{"compound": "reaction N2H4* → 2 NH2* on Ir(111) precovered with 1.2 (MeCp) per nm²", "system": "1.61 nm² cell", "method": "optB88-vdW//rev-vdW-DF2", "remark": "not checked against measurements", "ΔEr (each adsorbed species calculated separately) [eV]": -1.09}
{"compound": "amorphous Al₂O₃ film surface with an areal OH density of 7.2/nm²", "system": "reaction [C2H3O2]* + AlMe3 → Me* + [C2H3O2]AlMe2* (AlMe3 = trimethylaluminium) at a full inhibitor layer of acetic acid (bound by AcOH + OH* → C2H3O2* + H2O; 5.4 per nm²), 1.11 nm² cell", "method": "ωB97M-V//r²SCAN+rVV10", "remark": "not checked against measurements; one patch of a glass that a learned potential made; the reference layer relaxed to a lower form; the slab has a lower form", "reaction energy from the separated reactants to the adsorbed products [eV]": 0.19}
{"compound": "a-Si₃N₄ with 4.3 NH₂/nm² and 4.3 NH/nm²", "system": "reaction [CH3O3S]* + Ru(tmm)(CO)3 → [CH3O3S]Ru(tmm)(CO)2* + CO (Ru(tmm)(CO)3 = tricarbonyl(trimethylenemethane)ruthenium) at a full inhibitor layer of methanesulfonic acid (bound by MeSO3H + NH2* → CH3SO3* + NH3; 3.4 per nm²), 1.16 nm² cell", "method": "optB88-vdW//r²SCAN+rVV10", "remark": "not checked against measurements; its edge-sharing tetrahedra may be unusually reactive; one patch of a glass that a learned potential made; the slab has a lower form", "reaction energy from the separated reactants to the adsorbed products [eV]": 0.79, "overall energy change of reaction from isolated reactants to isolated products [eV]": 0.97}
{"compound": "surface reaction Si₃H₈_ads → SiH₃SiHSiH₃_ads + H_ads on CoSi(100), Co/Si termination", "method": "optB88-vdW//rev-vdW-DF2", "remark": "not checked against measurements; an adsorbate has partly split", "ΔEr (each adsorbed species calculated separately) [eV]": -0.30}
{"compound": "the reaction SiBrCl* → SiCl* + Br* on Si-terminated Mo3Si(110)", "method": "r²SCAN+rVV10//rev-vdW-DF2", "remark": "not checked against measurements", "ΔEr (each adsorbed species calculated separately) [eV]": -0.10}
{"compound": "α-cristobalite SiO2(101) with 4.9 single silanols per nm²", "system": "etch step (*NH)2(*O)SiF + H(g) → (*NH)(*O)SiHF + *NH• (H• breaking the Si-N back bond, from the Si side; NH in place of two of the site's O neighbours), 1.63 nm² cell", "method": "rev-vdW-DF2//r²SCAN+rVV10", "remark": "not checked against measurements; the product is barely a minimum", "reaction energy relative to the separated reactants [eV]": 1.08}
{"compound": "bond scission of adsorbed NHN that gives NH* and N* on ruthenium (101̄5)", "method": "optB88-vdW//rev-vdW-DF2", "remark": "not checked against measurements", "ΔEr (each adsorbed species calculated separately) [eV]": -1.24}
{"compound": "the reaction SiClF* → SiCl* + F* on Si-terminated PtSi(011) (axes b < a < c)", "method": "rev-vdW-DF2", "remark": "not checked against measurements", "ΔEr (each adsorbed species calculated separately) [eV]": -0.40}
{"compound": "clean Ge(001)-2×1", "system": "reaction 2 Bi (top layer) → Bi2(g) + a dimer vacancy (desorption of a group V dimer) at the two atoms of one dimer (bare Bi and bare Bi), 2.56 nm² cell", "method": "HSE06-D3(BJ)//r²SCAN+rVV10", "remark": "not checked against measurements; its electronic state is in doubt", "energy change of reaction, final state = separated products [eV]": 5.94}
{"compound": "the reaction BH2N(C(CH3)(NCH3))(CH3)* → Me-amd* + BH2* on Rh(111)", "system": "Me-amd: N,N'-dimethylacetamidinate", "method": "RPBE//rev-vdW-DF2", "remark": "not checked against measurements", "ΔEr (each adsorbed species calculated separately) [eV]": 0.22}
{"compound": "conversion of adsorbed CH₃C(O)O and adsorbed oxygen into adsorbed CH₂C(O)O and adsorbed OH on Mo(110)", "method": "optB88-vdW//rev-vdW-DF2", "remark": "not checked against measurements", "ΔEr (each adsorbed species calculated separately) [eV]": 0.92}
{"compound": "SiH₃I* → SiH₃* + I* on the Si-terminated C54-TiSi₂(111) surface", "method": "rev-vdW-DF2", "remark": "not checked against measurements; a pose with a barely broken bond is lower", "ΔEr (each adsorbed species calculated separately) [eV]": -0.71}
{"compound": "H transfer from adsorbed CH₃N to the Mo/Si-terminated tetragonal MoSi₂(110) surface to give CH₂N* and H*", "method": "r²SCAN+rVV10//rev-vdW-DF2", "remark": "not checked against measurements", "ΔEr (each adsorbed species calculated separately) [eV]": 0.44}
{"compound": "the reaction cyclo[CH2CH2CHCHCH]* → CpH* + H* on Al-terminated Al3Ta(110)", "method": "RPBE//rev-vdW-DF2", "remark": "not checked against measurements", "ΔEr (each adsorbed species calculated separately) [eV]": 0.86}
{"compound": "bare tetragonal SrTiO3(001), SrO-ended", "system": "etch step Br2(g) → Br (on 1 O and 2 Sr) + Br (on 2 Sr) (Br2 breaking its Br-Br bond), 1.21 nm² cell", "method": "HSE06-D3(BJ)//r²SCAN+rVV10", "remark": "not checked against measurements", "reaction energy relative to the separated reactants [eV]": -2.05}
{"compound": "Si(111), with one H on each top Si atom", "system": "etch step (*Si)3SiCl + HCl(g) → (*Si)2SiCl2 + *SiH (HCl breaking the Si-Si back bond), 1.15 nm² cell", "method": "rev-vdW-DF2//r²SCAN+rVV10", "remark": "not checked against measurements; other bonds change too", "reaction energy relative to the separated reactants [eV]": 0.25}
{"compound": "bond scission of adsorbed SiCl₂CH₃ that gives SiClCH₃* and Cl* on copper (111)", "method": "optB88-vdW//rev-vdW-DF2", "remark": "not checked against measurements", "ΔEr (each adsorbed species calculated separately) [eV]": 0.09}
{"compound": "Ti(0001) with 0.8 I per nm² on its terrace", "system": "etch step *TiI + *I → TiI2(g) (the Ti is an adatom, and takes I from the terrace), 1.19 nm² cell", "method": "r²SCAN+rVV10", "remark": "not checked against measurements; r2SCAN+rVV10's magnetism here may be an artefact", "E_rxn to the adsorbed product state [eV]": 0.03}
{"compound": "fragmentation of surface-bound SiClOCH(CH₂N(CH₃)₂)(CH₃) into SiCl and 1-dimethylamino-2-propanolate (dmap) adsorbates on δ-Ni₂Si(100) with nickel termination (lattice constants b < a < c)", "system": "dmap: 1-dimethylamino-2-propoxide", "method": "r²SCAN+rVV10//rev-vdW-DF2", "remark": "not checked against measurements", "ΔEr (each adsorbed species calculated separately) [eV]": 0.45}
{"compound": "otherwise clean GaAs(111)A-2×2", "system": "reaction CH3* + H* → CH4(g) (recombinative desorption) at two bonded surface atoms (Ga-CH3 and As-H), 1.66 nm² cell", "method": "RPBE//r²SCAN+rVV10", "remark": "not checked against measurements", "energy change of reaction, final state = separated products [eV]": -0.92, "reaction energy ΔE before by-product desorption, products adsorbed [eV]": -0.84, "E_des of the gaseous product [eV]": -0.07}
{"compound": "bond scission of adsorbed AlH₂F that gives AlH₂* and F* on tungsten (110)", "method": "rev-vdW-DF2", "remark": "this method puts whole depositions too far uphill", "ΔEr (each adsorbed species calculated separately) [eV]": 0.99}
{"compound": "reaction Al(N(CH3)2)(C2H5)2* → Al(N(CH3)2)(C2H5)* + C2H5* on Al-terminated Al3Ti(110)", "method": "r²SCAN+rVV10//rev-vdW-DF2", "remark": "this method puts whole depositions too far uphill", "ΔEr (each adsorbed species calculated separately) [eV]": -0.18}
{"compound": "elementary step CCHCHC_ad → 2 CHC_ad on Si-terminated NbSi₂(101̄2)", "method": "r²SCAN+rVV10//rev-vdW-DF2", "remark": "not checked against measurements", "ΔEr (each adsorbed species calculated separately) [eV]": 0.05}
{"compound": "decomposition of adsorbed CHC to adsorbed C2 and adsorbed H on silicon-terminated HfSi(210) (indexed with b < c < a)", "method": "rev-vdW-DF2", "remark": "not checked against measurements", "ΔEr (each adsorbed species calculated separately) [eV]": 0.20}